Simulation summary

| Formula | Space group | System | Method | Remark | Result |
|---|---|---|---|---|---|
| Sr–Sr pair (neutral atoms, isolated) | - | lowest-energy spin-unrestricted solution found | scalar-relativistic r2SCAN | - | difference between the numbers of majority- and minority-spin electrons at 3.75 Å 0.00; difference between the numbers of majority- and minority-spin electrons at 4 Å 0.00 |
| SiN_ads → N_ads + Si_ads on RuAl(100), Al-terminated | - | - | optB88-vdW//rev-vdW-DF2 | not checked against measurements | Δ<sub>r</sub>E for separately adsorbed species 0.29 eV |
| amorphous In-Ga-Zn oxide (In:Ga:Zn = 5:1:3) | - | In atom (bonded to 5 O; to 6 O without the defect; 2.92 Å from the defect) at interstitial H (charge -1; as a hydroxyl; nearest metals Ga at 2.4 Å, In at 2.4 Å, In at 2.7 Å, Ga at 2.9 Å and In at 2.9 Å) | HSE06 on r2SCAN geometries | such values missed their lab check, which had only other elements; a learned potential made the glass; the structure isn't a minimum in HSE06; metals trap two of the electrons, and in HSE06 such forms are almost never as stable as charge +1; includes a lasting rearrangement of the glass | ¹¹⁵In quadrupolar coupling constant C_Q -295 MHz |
| a-InGaZnO (In:Ga:Zn = 2:1:1) | - | Zn atom (bonded to 5 O; 3.67 Å from the defect) at interstitial H (charge -1; as H on metal; nearest metals In at 1.8 Å, In at 1.9 Å, Ga at 2.8 Å, In at 3.4 Å and Ga at 3.5 Å) | HSE06 on r2SCAN geometries | such values missed their lab check; a learned potential made the glass; usually not the lowest form at this charge | ⁶⁷Zn C_Q -40.1 MHz |
| N2 adsorbed on bare amorphous InGaZnO4 | - | coverage 0.86 per nm², intact | r2SCAN+rVV10 | one small patch, and a learned potential made the glass | shortest bond from adsorbate N to surface Zn 2.27 Å; maximum change in N–N bond length upon adsorption 0.000 Å |
| β-Si3N4(0001) with 6.0 NH2 and 6.0 NH per nm² | - | band of the antisymmetric N-H stretch of weakly hydrogen-bonded NH2 bonded to Si (3 modes per cell) at the reacting site before the step N-H* + HfCp(NMe2)3 → N-Hf(C5H5)(NMe2)2* + HNMe2, 1.5 nm² cell | r2SCAN+rVV10 | not checked against measurements | surface-normal component of the infrared intensity per cell 11 km/mol |
| Fe(CO)(NO)<sub>2</sub>⁺ + CO dissociation channel of isolated Fe(CO)<sub>2</sub>(NO)<sub>2</sub>⁺ | - | - | ωB97M-V//ωB97X-D3(BJ) | not checked against measurements; spin-contaminated | D(0 K) 0.99 eV |
| O atom loss from gaseous WO<sub>3</sub> to form WO<sub>2</sub> | - | - | PBE0-D3(BJ)//ωB97X-D3(BJ) | not checked against measurements | bond dissociation energy D_0 6.08 eV |
| superlattice built from repeated rutile TiO<sub>2</sub>/SnO<sub>2</sub> (001) bilayers | - | alternating 3 and 3 cation planes, zero stress, space group Amm2, ideal rutile axes with a ≤ b | LDA | the same calculation in PBEsol on the r2SCAN+rVV10 structure missed its lab check | optical dielectric constant along the a axis 5.59; ε^∞_bb 5.59; cc component of the high-frequency dielectric tensor ε<sub>∞</sub> 6.18 |
| cobalt silicide (CoSi) | P2<sub>1</sub>3 | Co-on-Si antisite defect | r2SCAN + dilute-defect thermodynamics | not checked against measurements | apparent activation energy of defect formation at 300 °C in the perfectly stoichiometric compound 1.10 eV; Arrhenius formation energy at 300 °C in Co-rich material (0.2 at.% excess Co) 0.00 eV; Arrhenius formation energy at 300 °C in Si-rich material (0.2 at.% excess Si) 3.30 eV |
| polar Pca2₁ phase of HfO<sub>2</sub> with 6.25 cat.% Ce | - | Hf<sub>30</sub>Ce<sub>2</sub>O<sub>64</sub> SQS supercell, one configuration, matched to the polar phase's (001) plane at -3% biaxial strain, own lowest-energy orientation | r2SCAN+rVV10 | not checked against measurements | shortest edge length of the pseudo-cubic unit cell 4.895 Å; intermediate pseudocubic lattice constant 5.094 Å; longest pseudocubic lattice constant 5.310 Å |
| amorphous In-Ga-Zn oxide (In:Ga:Zn = 1:3:6) | - | O atom (bonded to 2 Ga and 1 Zn; 3.32 Å from the defect) at an O vacancy (charge 0; the missing O was bonded to 1 In and 2 Zn; nearest metals Zn at 1.6 Å, Zn at 1.7 Å, In at 1.9 Å, Zn at 3.0 Å and Zn at 3.0 Å) | r²SCAN | not checked against measurements; a learned potential made the glass; with the core hole its sign may differ | initial-state ΔBE(O 1s) vs. the O mean in the defect-free film 0.19 eV; O 1s binding energy shift in the initial-state approximation, relative to the same atom without the defect 0.02 eV |